At the r²SCAN level, ThGa2 intermetallic [I4_1/amd] shows an absorptive part of the interband relative permittivity at 0.5 eV of 72, an absorptive part of the interband relative permittivity at 0.75 eV of 48, an absorptive part of the interband relative permittivity at 1 eV of 30, an absorptive part of the interband relative permittivity at 1.25 eV of 28, an absorptive part of the interband relative permittivity at 1.5 eV of 24 and an absorptive part of the interband relative permittivity at 2 eV of 24.